DFT results

PET-OMAD-S (machine-learned potential) gives a (110)-oriented LaNiSi surface (No. 109) (4.4 Å thick film) a surface energy of 1.03 J m⁻².
PET-OMat-S (machine-learned potential) gives the (110) surface of CsCl-type LiPd (Pm-3m) (8.3 Å film) a surface energy of 1.00 J m⁻².
PBEsol gives a (0001)-oriented Cu2ZrP2 surface (No. 164) (12.2 Å thick film) a surface energy of 0.81 J m⁻².
PBEsol predicts that a (11-20)-oriented HfZrCN surface (No. 160) (8.1 Å thick film) has a surface energy of 3.33 J m⁻².